[HSE06 on r²SCAN geometries] amorphous In-Ga-Zn oxide (In:Ga:Zn = 3:2:1), O atom (bonded to 1 In and 2 Ga; 3.70 Å from the defect) at interstitial H (charge -1; as a hydroxyl; nearest metals Ga at 2.4 Å, In at 2.8 Å, Zn at 2.9 Å, Zn at 3.0 Å and Ga at 3.6 Å) (remark: such values missed their lab check; a learned potential made the glass; it may ionize in a larger cell; metals trap two of the electrons, and in HSE06 such forms are almost never as stable as charge +1; includes a lasting rearrangement of the glass): ¹⁷O quadrupolar coupling constant C_Q = 6.59 MHz
[optB88-vdW//rev-vdW-DF2] TiF₄* → TiF₃* + F* on Si-terminated C54-TiSi₂(111) with 17.6 H/nm² preadsorbed, supercell area of 1.36 nm² (remark: the same calculation in rev-vdW-DF2 missed its lab check on clean surfaces' barriers; the layer has a lower arrangement that the search missed; the surface itself rearranges; the layer rearranges into a higher form than its reference, and a lower one may exist; the search may have missed a lower arrangement of the layer; may include a further rebuilding of the surface): E_TS relative to the gas-phase reactant = 0.57 eV, E_TS(covered) − E_TS(clean), both relative to the gas phase = 0.76 eV
[DFT (PBEsol)] orthorhombic antipolar ZrO₂ (space group No. 61, Pbca) containing aluminum on 12.5% of its cation sites and charge-balancing oxygen vacancies on 3.12% of its O sites, in-plane lattice fixed to the polar phase's (001) plane at +2% biaxial strain, most stable orientation of this phase, one Zr₂₈Al₄O₆₂ special quasirandom structure (remark: not checked against measurements): relative energy ΔE (vs. monoclinic film) = 97.7 meV per formula unit
[r2SCAN meta-GGA] hexagonal ruthenium (Ru) [P6₃/mmc], (0001) cleavage through a layer of substitutional Al on Ru sites, 15.79 Al nm⁻² = 1 Al per 2D primitive cell, cell charge q = 0, layer spacing d = 2.13 Å at the cut, Al-bearing surface relaxed after cleavage: QTAIM atomic charge q(Al) = 0.94 e, minimum Al-Ru distance = 2.624 Å, Al height above the topmost host atom = 2.11 Å
[r²SCAN+rVV10] a shorted capacitor of polar (Pca21) Hf0.5Zr0.5O2 (001) between Si-ended CoSi2(001) electrodes, 8 cation planes thick, ordered alloy, fluorite-type CoSi2 strained to fit the film, abrupt single-domain model, polarization counted from cubic fluorite, with 1/2 O removed for each outermost cation at its top interface, at the bottom electrode (remark: this method missed its lab check; the electrode is strained by up to 5.1%; includes any change in the interface's bonding): change in electron Schottky barrier height on polarization reversal (P away from minus toward the electrode) = -0.09 eV, effective screening length of the electrodes = -0.008 Å
[B2GP-PLYP-D3(BJ)//ωB97X-D3(BJ)] gaseous Cu(OH)(iPr-amd), name: (N,N'-diisopropylacetamidinato)(hydroxo)copper (remark: not checked against measurements): IE_v = 7.64 eV, ionization energy (adiabatic) = 7.39 eV, VDE (rearranged anion) = 3.15 eV
[r²SCAN on r²SCAN+rVV10 geometries] aminated monoclinic HfO2(001), with 3.8 bridging NH2 and 3.8 bridging OH per nm², surface Hf atom (bonded to 5 O, and to O of the adsorbate; 1.2 Å below the adsorbate-free surface's top heavy atom) beside reacted O3 (split into HO2 (with H from the slab, on Hf) and H2NO (with NH2 from the slab, with no bond to the surface)), coverage 0.95 per nm² (remark: the surface is metastable, as it has a lower form; other products may be lower): ground-state partial charge on Hf from Bader analysis = 2.57 e, atoms-in-molecules (AIM) charge on Hf with the core vacancy present and its charge counted = 2.69 e
[PBEsol on HSE06 geometries] rock-salt magnesium oxide, substitutional Fe impurity at the Mg site, charge +2, spin 2, about D4h symmetry, nucleus: Fe with 6 O at 1.90 to 2.09 Å, part of the defect and with the most spin (remark: transition-metal guests' couplings missed their lab check; the orbital term is left out, and may be large): ⁵⁷Fe Fermi contact coupling = -13.5 MHz, anisotropic ⁵⁷Fe hyperfine coupling constant b (A∥ = a + 2b) = 3.77 MHz
[r2SCAN meta-GGA] zinc-blende InP [F-43m], Cu on In's site, charge -2 (remark: such values missed their lab check, which had only other elements; one k-point can split like atoms by about 0.3 eV): initial-state P 2p BE shift vs. the perfect crystal (avg. of 4 atoms, 2.3 Å from defect center) = -0.74 eV, initial-state In 3d BE shift vs. the perfect crystal (avg. of 11 atoms, 4.1 Å from defect center) = -0.55 eV
[r²SCAN+rVV10] amorphous SiO₂ surface model (OH coverage = 4.1 nm⁻²), band of the O-H stretch of hydrogen-bonded OH bonded to Si (one mode per cell) at the reacting site after the step O-H* + (O)2MoCl3* → (O)3MoCl2* + HCl (earlier: MoCl5 binds at O-H and loses Cl as HCl, then the grafted group loses Cl as HCl to another O-H), 1.5 nm² surface cell (remark: such values missed their lab check in r2SCAN+rVV10; one small patch, and a learned potential made the glass; the product may have lower forms): harmonic wavenumber = 3654 cm⁻¹, harmonic vibrational frequency upon H-to-D isotopic substitution = 2659 cm⁻¹
[r²SCAN+rVV10] anatase TiO₂/SnO₂ (100) superlattice, 3/1 cation-layer stacking, stress-free (remark: not checked against measurements): energy relative to 0.75 anatase TiO2 + 0.25 rutile SnO2 = 140.4 meV per formula unit
[ωB97M-V/C-PCM//B3LYP-D4] the aqueous cleavage of the Si-O bond of Si(OH)3-OH by F⁻, 4 further explicit waters, etchant at 1 mol/L, associative path (remark: this method missed its lab check): ΔG‡ at 25 °C (maximum rise in G from the reactants or any prior minimum) = 63.2 kJ/mol, lg(k/s⁻¹) per bond from Eyring theory at 25 °C and c(etchant) = 1 mol/L = 1.7
[LDA + Kubo-Greenwood on PBEsol geometries] amorphous Ru72Al18C10, melt-quenched, atoms at rest (remark: the same calculation in r2SCAN missed its lab check on glasses; some light atoms bonded to each other; a learned potential made the glass): ρ_res = 130 μΩ·cm
[HSE06 hybrid DFT] diamond-cubic germanium [Fd-3m], Si substitutional next to a Ga substitutional, at the measured lattice, charge -1, C3v symmetry, local vibrational mode: the 2nd highest of 2, 2-fold degenerate: harmonic mode frequency ω (64-site supercell, Brillouin zone sampled at one point) = 393 cm⁻¹
[r²SCAN+rVV10] β-Si₃N₄(0001) functionalized with 6.0 NH₂ and 6.0 NH per square nanometer, reaction Al-N-H* + SiH2I2 → Al-N-SiH2I* + HI (next cycle's ligand exchange; following N-H* + AlMe3 → N-AlMe2* + CH4 and then N-AlMe2* + NH3 → N-AlMe(NH2)* + CH4 and then N-AlMe(NH2)* + NH3 → N-Al(NH2)2* + CH4; the grafted Al is bonded to one N and two NH2 of the surface), cell area 1.50 nm²: Si–N interatomic distance for the new bond in the product structure = 1.68 Å
[LAK on r²SCAN geometries] amorphous InGaZnO_x (In/Ga/Zn molar ratio 2/3/1), O atom (bonded to 1 In and 2 Ga; 3.93 Å from the defect) at interstitial H (charge -1; as H on metal; nearest metals Ga at 1.6 Å, Ga at 2.3 Å, Ga at 2.5 Å, Ga at 2.7 Å and Ga at 3.0 Å) (remark: such values missed their lab check; a learned potential made the glass; usually not the lowest form at this charge): ¹⁷O quadrupolar coupling constant C_Q = 4.49 MHz
[ωB97M-V//ωB97X-D3(BJ)] exchange reaction MoOCl₃(g) + Zn(C₂H₅)₂(g) → MoO(C₂H₅)Cl₂(g) + Zn(C₂H₅)Cl(g) (remark: not checked against measurements): enthalpy change of the reaction at 298 K = -88.0 kJ/mol, Δ_rG(100 °C, 1 bar) = -84.8 kJ/mol, Δ_rG(200 °C, 1 bar) = -84.3 kJ/mol, Δ_rG(300 °C, 1 bar) = -84.0 kJ/mol, Δ_rG(400 °C, 1 bar) = -83.7 kJ/mol
[RPBE] Cr/Fe(100) (single adatom) (remark: the same calculation in r2SCAN+rVV10 missed its lab check on metal adatoms; functionals disagree on its spin): atomic adsorption energy with respect to the isolated atom (negative means binding) = -2.709 eV
[LAK on r²SCAN geometries] Ga₂O₃ with an amorphous structure, O atom (bonded to 3 Ga; 3.42 Å from the defect) at an O vacancy holding two H (charge +2; as one H on metal and a hydroxyl; the missing O was bonded to 3 Ga; nearest metals Ga at 1.9 Å, Ga at 2.3 Å, Ga at 2.5 Å, Ga at 2.7 Å and Ga at 2.9 Å) (remark: such values missed their lab check; a learned potential made the glass): ¹⁷O quadrupolar coupling constant C_Q = 6.08 MHz
[optB88-vdW//rev-vdW-DF2] CH₂CCH on Al/Cu-terminated η2-CuAl(001) (axis setting b < c < a) (remark: the same calculation in rev-vdW-DF2 missed its lab check): formation energy ΔE_f with respect to gaseous CH₄ and H₂ = 3.22 eV
[rev-vdW-DF2] HCHO adsorbed on Rh(111) precovered with 1.9 acac per nm², 1.57 nm² cell, acac: acetylacetonate: adsorbate net charge from Bader charge analysis = -0.44 e, work function change upon adsorption, ΔΦ = -0.03 eV, harmonic ν_max of the adsorbate = 2986 cm⁻¹
[PBEsol on HSE06 geometries] zinc-blende boron nitride, missing N atom next to a substitutional Si impurity at the B site, charge -1, spin 1/2, about C1 symmetry, nucleus: N with 3 B at 1.54 to 1.56 Å and 1 Si at 1.89 Å, 4.03 Å from the atom with the most spin: ¹⁴N isotropic hyperfine coupling constant = 15.7 MHz, nitrogen-14 anisotropic hyperfine parameter (A∥ − a)/2 = 2.35 MHz, e²Qq/h (¹⁴N) = -1.18 MHz, Voronoi spin population of the atom = 0.042 electrons
[r2SCAN meta-GGA] tetragonal zirconium silicate (ZrSiO₄) [I4₁/amd], missing O atom, total magnetic moment 0 μB for q = +2 and 1 μB for q = +1 (remark: one charge is never the lowest (negative U); such values missed their lab check): structural relaxation energy of the q = +2 state from the atomic positions of the q = +1 state = 2.45 eV, structural relaxation energy of the q = +1 state from the atomic positions of the q = +2 state = 1.74 eV
[r²SCAN with HSE06 band edges] cubic Al₈SbAs₇ [F-43m], substitutional F impurity at the As site, ordered alloy, 24g Wyckoff site, 4-fold Al coordination, average bond length 2.47 Å (remark: such peaks were too low in GaN): free-to-bound emission peak (radiative electron capture, initial q = +2) = 0.53 eV
[binary-encounter-Bethe (BEB) theory on G0W0 levels//ωB97X-D3(BJ)] gaseous SiMeI3, name: triiodo(methyl)silane (remark: this method missed its lab check): peak total electron-impact ionisation cross-section = 22.9 Å²
[DD-PBE0] F on O's site in amorphous In-Ga-Zn oxide (In:Ga:Zn = 10:1:1), at an O site originally bonded to Ga at 1.87 Å, In at 2.19 Å, In at 2.31 Å (remark: a learned potential made the glass; not checked against measurements; one site in one model): Fermi level, counted upwards from the conduction band minimum, at which the ion takes two electrons and parts into a neutral O vacancy and a distant ion (charge +1) = 0.93 eV
[HISS] unsaturated As bond with As, Ga and In back-bonds, one each, near the interface of Al₂O₃ on As-terminated In₀.₅Ga₀.₅As(001), 1.3 Å into the In0.5Ga0.5As from interface 1, the upper As-terminated (001) face of In0.5Ga0.5As against Al2O3, total charge 0, reaction: As-H + HCl → As-Cl + H2 (remark: one path at one site in one model; a lower spin state wasn't relaxed; not checked against measurements): asymptotic reaction energy (separated reactants to separated products) = 0.18 eV
[r2SCAN meta-GGA] amorphous In-Zn oxide (In:Zn = 1:5), O atom (bonded to 4 Zn; 2.73 Å from the defect) at an O vacancy holding two H (charge 0; as two H on metals; the missing O was bonded to 4 Zn; nearest metals Zn at 1.9 Å, Zn at 1.9 Å, Zn at 2.3 Å, Zn at 2.4 Å and Zn at 3.1 Å) (remark: such values missed their lab check; a learned potential made the glass): ¹⁷O quadrupolar coupling constant C_Q = -2.99 MHz, η_Q = 0.60
[PBEsol ΔSCF on HSE06 geometries] amorphous Al2O3 on amorphous InGaZn4O7, O atom (bonded to 1 Al at 1.77 Å and 2 Zn at 1.88 to 2.02 Å; 2.8 Å from the defect's centre; 0.4 Å into the amorphous Al2O3 from the interface) at an O vacancy (charge 0; 0.1 Å into the amorphous Al2O3 from the interface) in a stack (remark: atoms' shifts narrowly missed their lab check; one small model of the interface; includes a wider rearrangement of the stack): O 1s core-level shift relative to the same atom in the defect-free structure = -0.39 eV, O 1s core-level shift in the initial-state approximation, with respect to the same atom in the absence of the defect = -0.22 eV, final-state (screening) contribution to the O 1s binding energy shift relative to the same atom in the defect-free structure = -0.17 eV
[transition-state theory with Eckart tunneling on ωB97M-V//ωB97X-D3(BJ)] reaction of WO(OH)F₃ with H₂O to form WO(OH)₂F₂ and HF in the gas phase (remark: this method missed its lab check on rates): log10 rate constant (cm3 molecule-1 s-1, 100 °C, high-P limit) = -15.5, log10 rate constant (cm3 molecule-1 s-1, 200 °C, high-P limit) = -15.3, log10 rate constant (cm3 molecule-1 s-1, 300 °C, high-P limit) = -15.1, log10 rate constant (cm3 molecule-1 s-1, 400 °C, high-P limit) = -15.0
[PBEsol ΔSCF on r²SCAN+rVV10 geometries] α-Al₂O₃(1-102) after hydroxylation, with 4.1 OH/nm² in terminal and 4.1 OH/nm² in bridging positions, C atom (bonded to 3 H and C) of intact adsorbed EtSH, coverage 0.82 × 10¹⁴ cm⁻² (remark: not checked against measurements; at best metastable, as a reacted form is lower): shift in carbon 1s binding energy from that of C bonded to 3 H and C in ethyl mercaptan vapor = -0.82 eV
[HSE06 hybrid DFT] zincite (zinc oxide), substitutional S impurity at the O site next to a substitutional N impurity at the O site, charge +2, spin 1/2, about C1 symmetry, nucleus: Zn with 2 O at 1.85 to 1.86 Å, 1 N at 2.07 Å and 1 S at 2.38 Å, 2.07 Å from the atom with the most spin (remark: the isotropic part lacks core polarization): zinc-67 hyperfine interaction along the principal axis of weakest coupling = 2.53 MHz, ⁶⁷Zn HFC tensor eigenvalue of intermediate magnitude = -12.2 MHz, principal component of A(⁶⁷Zn) with the largest absolute value = -16.3 MHz